Computed values

compound	symmetry	theory	cell parameter a [Å]	c lattice constant [Å]	density [g cm⁻³]	mean NN distance [Å]	lab value
NaS	P-6m2	HSE06	4.456	5.313	2.001	2.520	NaS (α, Na2O2 type, P-62m): density 2.01 g/cm³